Calculated properties

β-Ga2O3 (C2/m, monoclinic), beryllium-zirconium pair (Be_Ga–Zr_Ga) / DFT (r2SCAN) / E(d = 4.47 Å) − E(nearest pair) for q = 0 (lowest found) 0.36 eV
beta-SiC, carbon-phosphorus pair (C_Si–P_Si) / DFT (r2SCAN) / E(d = 4.36 Å) − E(nearest pair) for q = +1 (lowest found) -0.01 eV
diamond cubic Si, platinum-vacancy pair (Pt_Si–Va_Si) / DFT (r2SCAN) / E(d = 5.45 Å) − E(nearest pair) for q = -2 (lowest found) 3.85 eV
wurtzite GaN (P63mc), P on N's site next to a vacancy of N / DFT (r2SCAN) / E(d = 4.5 Å) − E(nearest pair) for q = +3 (lowest found) 0.29 eV
tungstenite (WS2) (P63/mmc, hexagonal), nitrogen-niobium pair (N_S–Nb_W) / DFT (r2SCAN) / E(d = 3.96 Å) − E(nearest pair) for q = -2 (lowest found) -0.18 eV / E(d = 4.6 Å) − E(nearest pair) for q = -2 (lowest found) -0.48 eV / E(d = 5.06 Å) − E(nearest pair) for q = -2 (lowest found) -0.19 eV
HfZrO4 (Pc, monoclinic), fluorine-titanium pair (F_O–Ti_Hf), chemically ordered alloy / DFT (r2SCAN) / E(d = 3.55 Å) − E(nearest pair) for q = +1 (lowest found) 0.11 eV / E(d = 3.74 Å) − E(nearest pair) for q = +1 (lowest found) 0.19 eV / E(d = 4.45 Å) − E(nearest pair) for q = +1 (lowest found) 0.18 eV / E(d = 4.74 Å) − E(nearest pair) for q = +1 (lowest found) 0.19 eV / E(d = 4.77 Å) − E(nearest pair) for q = +1 (lowest found) 0.17 eV / E(d = 4.81 Å) − E(nearest pair) for q = +1 (lowest found) 0.18 eV
monoclinic ZrO2 (P21/c, monoclinic), titanium-vacancy pair (Ti_Zr–Va_O) / DFT (r2SCAN) / E(d = 4.91 Å) − E(nearest pair) for q = +2 (lowest found) 0.39 eV / E(d = 5.02 Å) − E(nearest pair) for q = +2 (lowest found) 0.44 eV
zinc-blende GaAs (F-43m, cubic), silicon-silicon pair (Si_Ga–Si_Ga) / DFT (r2SCAN) / E(d = 5.67 Å) − E(nearest pair) for q = +2 (lowest found) -0.11 eV